First-principles data

BeGeAs2 in I-42d, at 600 K
functional: r2SCAN meta-GGA
lattice thermal conductivity along the a axis within a single 100 nm grain: 8.9 W/mK
lattice contribution to the thermal conductivity along b within one grain of size 100 nm: 8.9 W/mK
lattice thermal conductivity along the c axis within a single 100 nm grain: 8.0 W/mK

La2CuInS5 in Cmc21, at 300 K
functional: r2SCAN meta-GGA
lattice thermal conductivity along the a axis within a single 100 nm grain: 1.9 W/mK
lattice contribution to the thermal conductivity along b within one grain of size 100 nm: 1.2 W/mK
lattice thermal conductivity along the c axis within a single 100 nm grain: 1.2 W/mK

CuMoO4 (cupric molybdate) in #2, 300 K
functional: r2SCAN meta-GGA
lattice thermal conductivity along the a axis within a single 100 nm grain: 2.9 W/mK
lattice contribution to the thermal conductivity along b within one grain of size 100 nm: 4.8 W/mK
lattice thermal conductivity along the c axis within a single 100 nm grain: 3.8 W/mK

CrIn2ScO6 in #146, 600 K
functional: r²SCAN+U
lattice thermal conductivity along the a axis within a single 100 nm grain: 3.7 W/mK
lattice contribution to the thermal conductivity along b within one grain of size 100 nm: 3.7 W/mK
lattice thermal conductivity along the c axis within a single 100 nm grain: 3.8 W/mK

ZrTiS6 in Pm, at 300 K
functional: r²SCAN+rVV10
lattice thermal conductivity along the a axis within a single 100 nm grain: 4.8 W/mK
lattice contribution to the thermal conductivity along b within one grain of size 100 nm: 8.2 W/mK
lattice thermal conductivity along the c axis within a single 100 nm grain: 0.72 W/mK

SrGa2P2 in P63/mmc, at 300 K
functional: r2SCAN meta-GGA
lattice thermal conductivity along the a axis within a single 100 nm grain: 7.1 W/mK
lattice contribution to the thermal conductivity along b within one grain of size 100 nm: 7.1 W/mK
lattice thermal conductivity along the c axis within a single 100 nm grain: 4.4 W/mK

VP2O7 in C2/c, at 300 K
functional: r²SCAN+U
lattice thermal conductivity along the a axis within a single 100 nm grain: 4.7 W/mK
lattice contribution to the thermal conductivity along b within one grain of size 100 nm: 4.7 W/mK
lattice thermal conductivity along the c axis within a single 100 nm grain: 4.9 W/mK

In2BaSe4 in #97, 600 K
functional: r²SCAN+rVV10
lattice thermal conductivity along the a axis within a single 100 nm grain: 0.52 W/mK
lattice contribution to the thermal conductivity along b within one grain of size 100 nm: 0.52 W/mK
lattice thermal conductivity along the c axis within a single 100 nm grain: 1.4 W/mK

Al2BeS4 in #121, 600 K
functional: r2SCAN meta-GGA
lattice thermal conductivity along the a axis within a single 100 nm grain: 7.1 W/mK
lattice contribution to the thermal conductivity along b within one grain of size 100 nm: 7.1 W/mK
lattice thermal conductivity along the c axis within a single 100 nm grain: 7.4 W/mK

AlScBa2S5 in #36, 600 K
functional: r²SCAN+rVV10
lattice thermal conductivity along the a axis within a single 100 nm grain: 2.0 W/mK
lattice contribution to the thermal conductivity along b within one grain of size 100 nm: 0.59 W/mK
lattice thermal conductivity along the c axis within a single 100 nm grain: 0.77 W/mK

AgLaSrSe3 in #62, 300 K
functional: r²SCAN+rVV10
lattice thermal conductivity along the a axis within a single 100 nm grain: 0.84 W/mK
lattice contribution to the thermal conductivity along b within one grain of size 100 nm: 1.4 W/mK
lattice thermal conductivity along the c axis within a single 100 nm grain: 0.60 W/mK

Al2CS in P-4m2, at 600 K
functional: r2SCAN meta-GGA
lattice thermal conductivity along the a axis within a single 100 nm grain: 27 W/mK
lattice contribution to the thermal conductivity along b within one grain of size 100 nm: 27 W/mK
lattice thermal conductivity along the c axis within a single 100 nm grain: 17 W/mK